r2SCAN run on TlSbF6 (R-3m) finished: lattice constant a = 7.754 Å, lattice constant c = 7.717 Å, density = 5.457 g/cm³, mean distance to the nearest neighbour = 2.028 Å
MACE-MPA-0 (machine-learned potential) run on SnLaZn (P4/nmm) finished: lowest optical phonon at the zone centre (negative if imaginary) = 55.71 cm⁻¹
r2SCAN run on BeZn2S3 (Imm2), at 3 GPa finished: static dielectric constant = 7.9
PBEsol run on AlLu (Pm-3m), -1.6% uniaxial strain along [001] (remark: without LO-TO splitting) finished: highest zone-center phonon frequency = 241 cm⁻¹